HSE06 (relaxed in HSE06) gives an O vacancy occupied by a single H atom in amorphous In-Ga-Zn-O (In:Ga:Zn = 4:2:3) (site-averaged) (remark: a learned potential made the glass; not checked against measurements) a reaction energy per H of filling the vacancy from H2 gas (negative if favourable) (charge 0 when empty and +1 when filled, Fermi level at the conduction band minimum) of -0.37 eV and a reaction energy per H of filling the vacancy from H2 gas (negative if favourable) (charge +2 when empty and +1 when filled, Fermi level at the conduction band minimum) of -0.46 eV.
HISS gives hydrogen substituting for oxygen (H_O) in a-InGaZnO₄ at a low density of 5.24 g/cm³ (site-averaged) (remark: a learned potential made the glass; not checked against measurements) a reaction energy per H of filling the vacancy from H2 gas (negative if favourable) (charge 0 when empty and +1 when filled, Fermi level at the conduction band minimum) of 0.00 eV and a reaction energy per H of filling the vacancy from H2 gas (negative if favourable) (charge +2 when empty and +1 when filled, Fermi level at the conduction band minimum) of -1.19 eV.
HISS predicts that a V_O+2H complex in a-GaZnO (Ga:Zn = 1:5) (site-averaged) (remark: a learned potential made the glass; not checked against measurements) has a reaction energy per H of filling the vacancy from H2 gas (negative if favourable) (charge 0 when empty and 0 when filled, Fermi level at the conduction band minimum) of -0.12 eV and a reaction energy per H of filling the vacancy from H2 gas (negative if favourable) (charge +2 when empty and 0 when filled, Fermi level at the conduction band minimum) of -0.88 eV.
r2SCAN meta-GGA gives a doubly H-occupied O vacancy in amorphous indium gallium zinc oxide (In:Ga:Zn = 2:3:1) (site-averaged) (remark: a learned potential made the glass; not checked against measurements) a reaction energy per H of filling the vacancy from H2 gas (negative if favourable) (charge 0 when empty and 0 when filled, Fermi level at the conduction band minimum) of 0.21 eV and a reaction energy per H of filling the vacancy from H2 gas (negative if favourable) (charge +2 when empty and 0 when filled, Fermi level at the conduction band minimum) of 0.25 eV.
HSE06 (relaxed in HSE06) predicts that an O vacancy holding one H in amorphous Ga-Zn oxide (Ga:Zn = 2:1) (mean over sites) (remark: a learned potential made the glass; not checked against measurements) has a reaction energy per H of filling the vacancy from H2 gas (negative if favourable) (charge 0 when empty and +1 when filled, Fermi level at the conduction band minimum) of 0.17 eV and a reaction energy per H of filling the vacancy from H2 gas (negative if favourable) (charge +2 when empty and +1 when filled, Fermi level at the conduction band minimum) of -0.94 eV.
r2SCAN meta-GGA gives an O vacancy holding one H in amorphous In-Ga oxide (In:Ga = 1:1) (mean over sites) (remark: a learned potential made the glass; not checked against measurements) a reaction energy per H of filling the vacancy from H2 gas (negative if favourable) (charge 0 when empty and +1 when filled, Fermi level at the conduction band minimum) of -0.46 eV and a reaction energy per H of filling the vacancy from H2 gas (negative if favourable) (charge +2 when empty and +1 when filled, Fermi level at the conduction band minimum) of -0.13 eV.
HSE06 hybrid DFT gives an O vacancy occupied by a single H atom in amorphous In-Ga-Zn-O (In:Ga:Zn = 1:3:2) (mean over 3 sites with 2 In + 1 Ga + 1 Zn around the site) (remark: a learned potential made the glass; not checked against measurements) a reaction energy per H of filling the vacancy from H2 gas (negative if favourable) (charge 0 when empty and +1 when filled, Fermi level at the conduction band minimum) of 0.25 eV and a reaction energy per H of filling the vacancy from H2 gas (negative if favourable) (charge +2 when empty and +1 when filled, Fermi level at the conduction band minimum) of -0.80 eV.
HSE06 hybrid DFT predicts that an O vacancy occupied by a single H atom in amorphous In-Ga-Zn-O (In:Ga:Zn = 3:2:1) (average of 4 sites, each surrounded by 2 In + 2 Ga) (remark: a learned potential made the glass; not checked against measurements) has a reaction energy per H of filling the vacancy from H2 gas (negative if favourable) (charge 0 when empty and +1 when filled, Fermi level at the conduction band minimum) of -0.21 eV.
HSE06 hybrid DFT gives a doubly H-occupied O vacancy in amorphous indium gallium zinc oxide (In:Ga:Zn = 1:4:1) (site-averaged) (remark: a learned potential made the glass; not checked against measurements) a reaction energy per H of filling the vacancy from H2 gas (negative if favourable) (charge 0 when empty and 0 when filled, Fermi level at the conduction band minimum) of 0.15 eV and a reaction energy per H of filling the vacancy from H2 gas (negative if favourable) (charge +2 when empty and 0 when filled, Fermi level at the conduction band minimum) of -0.11 eV.
r2SCAN meta-GGA gives an O vacancy holding two H in amorphous Ga-Zn oxide (Ga:Zn = 5:1) (mean over sites) (remark: a learned potential made the glass; not checked against measurements) a reaction energy per H of filling the vacancy from H2 gas (negative if favourable) (charge 0 when empty and 0 when filled, Fermi level at the conduction band minimum) of 0.19 eV and a reaction energy per H of filling the vacancy from H2 gas (negative if favourable) (charge +2 when empty and 0 when filled, Fermi level at the conduction band minimum) of -0.15 eV.
HSE06 hybrid DFT predicts that a doubly H-occupied O vacancy in amorphous indium gallium zinc oxide (In:Ga:Zn = 1:2:1) (site-averaged) (remark: a learned potential made the glass; not checked against measurements) has a reaction energy per H of filling the vacancy from H2 gas (negative if favourable) (charge 0 when empty and 0 when filled, Fermi level at the conduction band minimum) of 0.14 eV and a reaction energy per H of filling the vacancy from H2 gas (negative if favourable) (charge +2 when empty and 0 when filled, Fermi level at the conduction band minimum) of -0.10 eV.
r2SCAN meta-GGA gives single hydrogen atom at an oxygen vacancy site in a-In₂O₃ (site-averaged) (remark: a learned potential made the glass; not checked against measurements) a reaction energy per H of filling the vacancy from H2 gas (negative if favourable) (charge 0 when empty and +1 when filled, Fermi level at the conduction band minimum) of -0.88 eV and a reaction energy per H of filling the vacancy from H2 gas (negative if favourable) (charge +2 when empty and +1 when filled, Fermi level at the conduction band minimum) of 0.36 eV.
r2SCAN meta-GGA predicts that an O vacancy holding two H in amorphous In-Ga-Zn oxide (In:Ga:Zn = 2:1:2) (mean over sites) (remark: a learned potential made the glass; not checked against measurements) has a reaction energy per H of filling the vacancy from H2 gas (negative if favourable) (charge 0 when empty and 0 when filled, Fermi level at the conduction band minimum) of 0.12 eV and a reaction energy per H of filling the vacancy from H2 gas (negative if favourable) (charge +2 when empty and 0 when filled, Fermi level at the conduction band minimum) of 0.34 eV.
HSE06 hybrid DFT predicts that an O vacancy capturing one H in amorphous In-Ga-O (In:Ga = 1:5) (average of 7 sites, each surrounded by 1 In + 2 Ga) (remark: a learned potential made the glass; not checked against measurements) has a reaction energy per H of filling the vacancy from H2 gas (negative if favourable) (charge +2 when empty and +1 when filled, Fermi level at the conduction band minimum) of -1.39 eV.
r2SCAN meta-GGA predicts that an O vacancy occupied by a single H atom in amorphous In-Ga-Zn-O (In:Ga:Zn = 4:1:1) (site-averaged) (remark: a learned potential made the glass; not checked against measurements) has a reaction energy per H of filling the vacancy from H2 gas (negative if favourable) (charge 0 when empty and +1 when filled, Fermi level at the conduction band minimum) of -0.82 eV and a reaction energy per H of filling the vacancy from H2 gas (negative if favourable) (charge +2 when empty and +1 when filled, Fermi level at the conduction band minimum) of 0.24 eV.
DD-PBE0 predicts that an O vacancy holding two H in amorphous In-Zn oxide (In:Zn = 1:2) (mean over sites) (remark: a learned potential made the glass; not checked against measurements) has a reaction energy per H of filling the vacancy from H2 gas (negative if favourable) (charge 0 when empty and 0 when filled, Fermi level at the conduction band minimum) of 0.36 eV and a reaction energy per H of filling the vacancy from H2 gas (negative if favourable) (charge +2 when empty and 0 when filled, Fermi level at the conduction band minimum) of -0.12 eV.
HSE06 (relaxed in HSE06) gives a V_O+2H complex in a-GaZnO (Ga:Zn = 1:2) (site-averaged) (remark: a learned potential made the glass; not checked against measurements) a reaction energy per H of filling the vacancy from H2 gas (negative if favourable) (charge 0 when empty and 0 when filled, Fermi level at the conduction band minimum) of 0.01 eV and a reaction energy per H of filling the vacancy from H2 gas (negative if favourable) (charge +2 when empty and 0 when filled, Fermi level at the conduction band minimum) of -0.45 eV.
HSE06 hybrid DFT predicts that an O vacancy capturing one H in amorphous Ga-Zn-O (Ga:Zn = 1:1) (average of 3 sites, each surrounded by 2 Ga + 2 Zn) (remark: a learned potential made the glass; not checked against measurements) has a reaction energy per H of filling the vacancy from H2 gas (negative if favourable) (charge 0 when empty and +1 when filled, Fermi level at the conduction band minimum) of 0.02 eV and a reaction energy per H of filling the vacancy from H2 gas (negative if favourable) (charge +2 when empty and +1 when filled, Fermi level at the conduction band minimum) of -1.13 eV.
HSE06 hybrid DFT gives an O vacancy occupied by a single H atom in amorphous In-Ga-Zn-O (In:Ga:Zn = 1:1:2) (average of 3 sites, each surrounded by 2 Ga + 1 Zn) (remark: a learned potential made the glass; not checked against measurements) a reaction energy per H of filling the vacancy from H2 gas (negative if favourable) (charge +2 when empty and +1 when filled, Fermi level at the conduction band minimum) of -0.38 eV.